Formula & Space group & Case & Theory & Result \\
\hline
orthorhombic AgGaAl$_4$ & Cmcm, #63 & - & r2SCAN meta-GGA & spectral bandwidth of optical hyperbolicity 0.00 eV; C* value in CIELAB colour space 0.0; lightness L* 95; colour coordinate a* 0.00; b* 0.0; lowest principal plasma energy 6.82 eV \\
tetragonal PrLuTeO$_6$ & I4, #79 & - & r²SCAN0 & D$_{calc}$ 5.80 g cm⁻³; E$_{compound}$ − E$_{competing}$ phases 194 meV atom⁻¹ \\
rhombohedral Pb$_3$Ge$_{10}$Te$_{10}$S$_3$ & R3, #146 & temperature: 300, mass of: Pb, mass: 72.6 & Boltzmann equation in r²SCAN+rVV10, with Pb's mass set to 72.6 & r2SCAN Boltzmann-transport lattice thermal conductivity κ$_{lat}$ at 300 K, averaged over x, y and z, with the mass of one element artificially changed 1.07 W m⁻¹ K⁻¹; phonon thermal conductivity κ$_{ph}$ in the highest-κ direction at 300 K, from the Boltzmann equation with r2SCAN and a modified mass for one element 1.23 W m⁻¹ K⁻¹; lattice thermal conductivity along the least conductive direction at 300 K (BTE, r2SCAN, one element's atomic mass modified) 0.74 W m⁻¹ K⁻¹; lattice thermal conductivity anisotropy κ$_{max}$/κ$_{min}$ at 300 K with one element's mass changed (BTE, r2SCAN) 1.67; isotopically pure average lattice thermal conductivity at 300 K (r2SCAN, BTE, one element's mass changed) 1.07 W m⁻¹ K⁻¹; average phonon linewidth-to-frequency ratio at 300 K from the r2SCAN Boltzmann transport equation with the mass of one element modified 2.76 % \\
tetragonal Cu$_3$GeS$_4$ & I$\bar{4}$2m, #121 & - & HSE06 hybrid DFT & computed energy gap 0.00 eV \\